Simulation summary

In-terminated InP(001)/HfO2 heterostructure, mean line of the regular In atoms inside the InP in a stack; PBEsol ΔSCF on HSE06 geometries (remark: one small model of the interface); difference of the In 3d binding energy from that of gaseous InCl3 (the solid's counted from the valence band maximum of InP, and the gas's from the vacuum level): -9.24 eV
isolated Hf⁰–Os⁰ atom pair, stationary Os atom bombarded by Hf at the stated lab energy, classical treatment, repulsive wall only, lowest state found; scalar-relativistic r2SCAN (remark: not checked against measurements); nuclear stopping cross section (at 194 eV): 477 eV Å²; nuclear stopping cross section (at 581 eV): 996 eV Å²; nuclear stopping cross section (at 1938 eV): 2050 eV Å²; nuclear stopping cross section (at 5815 eV): 3660 eV Å²
In-Zn-O in the amorphous phase (In:Zn at. ratio 1:5), Zn atom (bonded to 4 O; 3.11 Å from the defect) at an O vacancy holding one H (charge +1; as H on metal; the missing O was bonded to 4 Zn; nearest metals Zn at 1.8 Å, Zn at 1.8 Å, Zn at 2.4 Å, Zn at 2.9 Å and Zn at 3.1 Å); HSE06 on r2SCAN geometries (remark: such values missed their lab check; a learned potential made the glass); quadrupole coupling C_Q of ⁶⁷Zn: 12.4 MHz
HfO2 on Ga-terminated GaAs(001), model's 3 O atoms bonded to two Hf in the amorphous HfO2 in a stack; PBEsol on HSE06 geometries (remark: atoms' shifts narrowly missed their lab check; one small model of the interface); mean initial-state O 1s binding-energy shift (relative to the mean line inside the amorphous HfO2): -0.53 eV; lowest initial-state O 1s binding-energy shift (relative to the mean line inside the amorphous HfO2): -0.67 eV; highest initial-state O 1s binding-energy shift (relative to the mean line inside the amorphous HfO2): -0.31 eV